r²SCAN run on Ca10AlTi8NbSi10O50 [P-1] finished: electron effective mass at 4° from the b axis = 0.77 mₑ, electron effective mass m* along a direction tilted 9° from the reciprocal axis a* = 9.7 mₑ